Simulation summary

PBE gives Pb4Zn2SeTe5 (space group Pm) (remark: doubtful) a hole mass (harmonic mean over directions) of 0.534 m_e.